With r2SCAN on HSE06 geometries, we obtain for Sb on N's site in wurtzite AlN (P63mc) (charge +2, spin 1, about Cs symmetry, nucleus: Al with 4 N at 1.84 to 1.95 Å and 1 Al at 2.58 Å, 4.68 Å from the atom with the most spin, mean of 2 alike) (remark: the isotropic part lacks core polarization) an isotropic ²⁷Al hyperfine coupling a of 6.64 MHz and an axial ²⁷Al hyperfine coupling b (A∥ = a + 2b) of 1.33 MHz. With HSE06 hybrid DFT, we obtain for H<sub>i</sub>-Va<sub>Al</sub> in theta-aluminum(III) oxide (charge -1, spin 1/2, on the Al site with 4 O at a mean 1.77 Å, about Cs symmetry, nucleus: Al with 4 O at 1.75 to 1.80 Å, 4.32 Å from the atom with the most spin, mean of 2 alike) (remark: the isotropic part lacks core polarization) an isotropic ²⁷Al hyperfine coupling a of 0.61 MHz and an axial ²⁷Al hyperfine coupling b (A∥ = a + 2b) of 0.33 MHz. Calculations on Al<sub>Si</sub>-Al<sub>Si</sub> in hafnon (hafnium(IV) silicate) (charge -1, spin 1/2, about Cs symmetry, nucleus: Al with 4 O at 1.70 to 1.81 Å, part of the defect, 1.81 Å from the atom with the most spin) with PBEsol on HSE06 geometries (remark: this charge is never the stable one; the isotropic part lacks core polarization) yield an isotropic ²⁷Al hyperfine coupling a of -16.9 MHz and an axial ²⁷Al hyperfine coupling b (A∥ = a + 2b) of 0.73 MHz. Calculations on Al on Zr's site next to Sc on Hf's site in HfZrO4 (Pc) (polar orthorhombic phase, Hf and Zr in alternate (001) planes, charge -1, spin 1/2, about C1 symmetry, nucleus: Al with 6 O at 1.92 to 2.00 Å, part of the defect, 1.94 Å from the atom with the most spin) with HSE06 hybrid DFT (remark: this charge is never the stable one; the isotropic part lacks core polarization) yield an isotropic ²⁷Al hyperfine coupling a of -25.4 MHz and an axial ²⁷Al hyperfine coupling b (A∥ = a + 2b) of 1.03 MHz.